{"formula": "Ga dangling bond with N_3 back-bonding and an added Cl, near the SiO2/Al0.25Ga0.75N interface on the polar faces", "case": "0.6 Å into Al0.25Ga0.75N from its metal-face (0001) plane, which forms interface 1 with SiO2", "xc": "TASK", "remark": "one site in one model; a metastable level in HSE06; a lower structure may be missing; the passivant also bonds to other atoms; a nearby site is lower; a lower state of another sort isn't counted; the same calculation in HSE06 missed its lab check", "thermodynamic charge-state transition energy (-1/-2) from the valence band top of Al0.25Ga0.75N [eV]": 3.67}
{"formula": "ordered Hf0.5Zr0.5O2", "sg": "Pc, #7", "case": "pair made of Al incorporated on the Hf sublattice and Y incorporated on the Zr sublattice (Al_Hf–Y_Zr), polar orthorhombic phase, Hf and Zr in alternate (001) planes, charge -1, spin 1/2, about C1 symmetry, nucleus: Hf with 7 O at 2.02 to 2.37 Å, 2.37 Å from the atom with the most spin", "xc": "DFT-HSE06", "remark": "this charge is never the stable one", "atomic spin population (Voronoi partitioning) [electrons]": -0.010, "atomic d spin population ρ_d (PAW sphere) [electrons]": -0.009}
{"formula": "reaction Ir(EtCp)(chd)* → Ir(chd)* + (EtCp)* on Ir(111) precovered with 7.4 O per nm²", "case": "1.61 nm² cell, chd: 1,3-cyclohexadiene", "xc": "RPBE//rev-vdW-DF2", "remark": "includes a transfer of charge that depends on the cell, and is probably overstated; an adsorbed state may be short-lived; only an estimate, as no saddle converged; the reactant is unbound in this method, so this means little", "forward barrier E_a,fwd, referenced to the adsorbed reactant [eV]": 1.75}
{"formula": "orthorhombic IrSi", "sg": "Pnma, #62", "case": "MnP-type phase, cell edges b < a < c, stretched along [100] with zero transverse and shear stresses", "xc": "RPBE", "remark": "not checked against measurements; the crystal gives way abruptly", "nominal tensile strain at the stress maximum [%]": 5.6}
{"formula": "bare (-111) surface of monoclinic ZrO2", "case": "intact adsorbed Ta(NMe2)5, adsorbed at a surface density of 0.75 × 10¹⁴ per cm²", "xc": "r²SCAN on r²SCAN+rVV10 geometries", "remark": "partly dissociated, with a bond stretched by over 18%", "ΔE_vac relative to the adsorbate-free surface [eV]": -0.88}
{"formula": "chlorinated α-Al2O3 (0001), terminal Cl at 5.1 nm⁻², bridging OH at 5.1 nm⁻²", "case": "Al atom (in C4H10AlO; bonded to O and C, and to 3 O of the surface) of the adsorbed product of the step O-H* + AlMe2(OiPr) → O-AlMe(OiPr)* + CH4, adsorbed at a surface density of 0.73 × 10¹⁴ per cm²", "xc": "HSE06 ΔSCF on r²SCAN+rVV10 geometries", "remark": "its lab check passed, but had no case like this; its calibration, in a metal, may not carry over; the product may have lower forms", "Al 2p3/2 binding energy (referenced to the vacuum level of the adsorbate-free surface, calibrated to one measured line) [eV]": 81.19}
{"formula": "polar orthorhombic (Pca21) ZrO2 with Ga on 12.5% of the cation sites and compensating vacancies on 3.12% of the O sites", "case": "ε_xx = ε_yy = 0% referred to the polar phase's (111) plane, this phase's own lowest-energy orientation, one SQS realization, Zr28Ga4O62", "xc": "HSE06 on r²SCAN+rVV10 geometries", "remark": "not checked against measurements; the best-oriented polar phase is strongly distorted", "computed E_g (counting any defect levels) [eV]": 5.39}
{"formula": "monoclinic HfO2", "sg": "P21/c", "case": "C on O's site next to W on Hf's site, charge -1, spin 1/2, on the O site with 4 Hf at a mean 2.20 Å, about C1 symmetry, nucleus: W with 1 C at 1.85 Å and 6 O at 2.00 to 2.71 Å, part of the defect and with the most spin", "xc": "DFT-HSE06", "remark": "transition-metal guests' couplings missed their lab check; much of the isotropic part may be the PAW potential's error; the PAW potential made test molecules' isotropic parts too large; the orbital term is left out, and may be large; the isotropic part lacks core polarization; in a test radical the isotropic part was over 25% off the all-electron value", "¹⁸³W isotropic hyperfine coupling constant [MHz]": -213}
{"formula": "cleavage of one I atom from adsorbed SiHI2 to form SiHI* and I* on the Sc/Si termination of ScSi(010) (axes chosen so that c < a < b)", "xc": "rev-vdW-DF2", "remark": "this method missed its lab check; the saddle has no imaginary mode on a rigid slab; a reactant or product has no intact minimum; further bonds break past the saddle", "forward barrier E_a,fwd, referenced to the adsorbed reactant [eV]": 0.01}
{"formula": "α-Ga2O3 (R-3c) with Mo on 1.56% of the Ga sites (6.5×10²⁰ cm⁻³)", "case": "periodic array of neutral dopants, at the undoped r2SCAN lattice, no spin-orbit coupling", "xc": "DFT-r2SCAN", "remark": "not checked against measurements", "computed Mo d in-gap level position (majority spin, mean) relative to the valence band maximum [eV]": 2.75, "computed lower edge of the majority-spin in-gap Mo d band relative to the VBM [eV]": 2.71, "computed maximum energy of the majority-spin Mo d-derived gap states above the VBM [eV]": 2.83, "majority-spin in-gap Mo d level occupation [%]": 100, "PDOS weight on Mo of the majority-spin Mo-d in-gap state [%]": 79}
{"formula": "amorphous In-Zn oxide (In:Zn = 2:1)", "case": "O atom (bonded to 3 In and 1 Zn; 2.87 Å from the defect) at an O vacancy (charge +2; the missing O was bonded to 2 In and 2 Zn; nearest metals Zn at 2.1 Å, In at 2.4 Å, Zn at 2.5 Å, In at 2.7 Å and In at 3.2 Å)", "xc": "DFT-r2SCAN", "remark": "such values missed their lab check; a learned potential made the glass", "¹⁷O C_Q [MHz]": 3.27, "EFG tensor asymmetry": 0.44}
{"formula": "Si3H8* → SiH3SiHSiH3* + H* step on Co/Si-terminated CoSi(100) carrying 1.3 preadsorbed N,N'-diisopropylacetamidinate (iPr-amd) ligands per nm²", "case": "1.56 nm² cell, iPr-amd: N,N'-diisopropylacetamidinate", "xc": "optB88-vdW//rev-vdW-DF2", "remark": "the same calculation in rev-vdW-DF2 missed its lab check on clean surfaces' barriers; an adsorbate has partly split; an adsorbed state may be short-lived; it may split as it lands", "forward barrier E_a,fwd, referenced to the adsorbed reactant [eV]": 0.26}
{"formula": "O diffusion along the coincidence interface of Ru(0001) with Ti-terminated TiN(111)", "case": "matched at 16:13 surface cells, rotated by 13.9°, TiN strained by 0.3% and 0.3%", "xc": "DFT-r2SCAN", "remark": "this method missed its lab check; an idealized interface", "relative energy of substitutional O, referenced to the most stable O state there [eV]": 1.34, "E(O_i) − E(most stable O state there) [eV]": 0.00}
{"formula": "a Ge dangling bond (backed by three Ge) near the interface of GeO2 on Ge(111)", "case": "0.9 Å into the Ge from interface 2, total charge 0, reaction: Ge• + H2 → Ge-H + H", "xc": "RPBE + transition-state theory with a kT/h prefactor", "remark": "one path at one site in one model; the released atom ends up bonded, not free; not checked against measurements", "log₁₀ of the forward reaction rate (s⁻¹) including zero-point energy at 125 °C": -5.3, "log₁₀ of the forward reaction rate (s⁻¹) including zero-point energy at 400 °C": 2.4, "log10 of the backward rate constant in s⁻¹, including ZPE correction, at 125 °C": 4.5, "log10 of the backward rate constant in s⁻¹, including ZPE correction, at 400 °C": 8.2}
{"formula": "cubic RuAl", "sg": "Pm-3m, #221", "case": "vacancy-mediated Rh diffusion, replacing aluminum, with an aluminum-site vacancy as its partner", "xc": "DFT-r2SCAN", "remark": "this method missed its lab check; a lower, disordered structure isn't counted; an upper bound; the vacancy wasn't relaxed in its final electronic state", "E_a for diffusion at constant c_v [eV]": 2.97}
{"formula": "amorphous multicomponent oxide with In, Ga and Zn cations in a mole ratio of 1:4:1", "case": "O atom (neighbours Ga at 1.80 Å (which has 4 O), Ga at 1.85 Å (4 O), In at 2.31 Å (6 O)), defect-free quenched configuration #6, spectral broadening 1 eV, measured ZnO peak used as the energy calibration standard", "xc": "r²SCAN with a full core hole", "remark": "such values missed their lab check; a learned potential made the glass", "O K-edge absorption onset at a cross section of 0.25 Mb [eV]": 532.39, "O K-edge absorption centroid position in the 528–548 eV window [eV]": 538.48, "energy of the 1st of 4 peaks in the oxygen K-edge X-ray absorption spectrum [eV]": 533.7, "O K-edge XAS peak position (peak 2 of 4) [eV]": 536.1, "E_peak (O K-edge absorption, peak 3 of 4) [eV]": 537.9, "O K-edge XAS peak position (4th of 4 peaks) [eV]": 542.7}
{"formula": "reaction of Ni(OH)Cl with H2O to form Ni(OH)2 and HCl in the gas phase", "xc": "PW6B95-D3(BJ)//ωB97X-D3(BJ)", "remark": "the same calculation in ωB97M-V missed its lab check on transition metals' reaction enthalpies", "ΔH_r(T = 298 K) [kJ/mol]": 74.7}
{"formula": "wurtzite-phase Al0.67Sc0.33N (0001) layer between two grounded Ti-terminated TiN (111) contacts", "case": "8 cation planes thick, ordered alloy with zigzag chains of the rarer cation, rock-salt TiN strained to fit the film, abrupt single-domain model, with Hf in place of all the outermost cations at its top interface, polarized away from the top interface", "xc": "RPBE on r²SCAN+rVV10 geometries", "remark": "not checked against measurements; the electrode is strained by up to 5.6%", "top-interface CBO shift from the stoichiometric-interface value [eV]": 0.01}
{"formula": "a Ge vacancy near the interface of SiO2 on relaxed Si0.25Ge0.75(001)", "case": "6.1 Å into the Si0.25Ge0.75 from interface 2, at a site bonded to 3 Ge + 1 Si", "xc": "DFT-HSE06", "remark": "one site in one model; this method missed its lab check", "thermodynamic charge-state transition energy (0/-1) from the valence band top of Si0.25Ge0.75 [eV]": 0.18, "(0/-1) charge transition level below the CBM of Si0.25Ge0.75 [eV]": 0.65, "thermodynamic charge-state transition energy (0/-1) measured from the valence band top of amorphous SiO2 [eV]": 4.55, "CTL (0/-1) depth below the a-SiO2 CBM [eV]": 2.92}
{"formula": "hexagonal Pd2Si", "sg": "P-62m, #189", "case": "interstitial Ag (Ag_i) diffusion", "xc": "DFT-r2SCAN", "QTAIM (Bader) net atomic charge of Ag at the saddle point [e]": 0.00, "magnetic moment of Ag at the transition state [μB]": 0, "defect relaxation volume in the saddle-point configuration [Å3]": 34.7, "shortest Ag-Si interatomic distance at the saddle point [Å]": 2.49, "shortest Ag-Pd interatomic distance at the saddle point [Å]": 2.55}
{"formula": "an O vacancy near the interface of amorphous ZrO2 on amorphous SiO2", "case": "5.6 Å into the amorphous SiO2 from interface 2, at a site bonded to 2 Si", "xc": "DFT-r2SCAN", "remark": "one site in one model; a metastable level in HSE06; includes a wider rearrangement of the stack; not converged with the cell's size; the same calculation in HSE06 missed its lab check", "thermodynamic charge-state transition energy (+2/+1) measured from the valence band top of amorphous ZrO2 [eV]": 2.20}
{"formula": "cubic Sc2O3", "sg": "Ia-3", "case": "Y on Sc's site next to a vacancy of Sc, in the lowest form on its migration path", "xc": "DFT-r2SCAN", "remark": "a rival form or path lies close; not checked against measurements", "lowest principal value of the force dipole tensor at defect charge q = -3, Fermi level at the top of the valence band (positive when it dilates the crystal) [eV]": 14.1, "intermediate principal component of the defect elastic dipole in charge state -3, Fermi energy at the valence-band maximum, positive for a defect that expands the host [eV]": 19.1, "highest elastic dipole principal value for the defect with charge -3, Fermi level at the top of the valence band (expansion positive) [eV]": 24.5}
{"formula": "tetragonal (P42/nmc) Hf0.5Zr0.5O2 with Gd on 12.5% of the cation sites and compensating vacancies on 3.12% of the O sites", "case": "clamped to the polar phase's (111) plane at 0% biaxial strain, in its own lowest orientation, one quasi-random Hf14Zr14Gd4O62 cell", "xc": "DFT-PBEsol", "remark": "the same calculation in r2SCAN+rVV10 missed its lab check; the tetragonal cell is distorted, and is tetragonal only on average; nearer to cubic than to tetragonal", "ΔE relative to the polar Pca2_1 film [meV per formula unit]": -20.6}
{"formula": "CH on Al/Cu-terminated θ-CuAl2(101)", "xc": "RPBE//rev-vdW-DF2", "remark": "the same calculation in rev-vdW-DF2 missed its lab check", "formation energy (reference species: CH4(g), H2(g)) [eV]": 2.06}